[r2SCAN+rVV10] otherwise H-covered Si(110), reaction SiCl3* + H* → SiCl2* + HCl(g) (elimination from an adsorbed fragment; the group's Cl leaves with the other site's H, and its Si atom bonds to that site) at two bonded surface atoms (Si-SiCl3 and Si-H), 1.25 nm² cell (remark: its k-points omit Γ, so the gap may be too wide): lowest unoccupied level of the slab (after the step, with any gaseous product gone, relative to vacuum) = -3.54 eV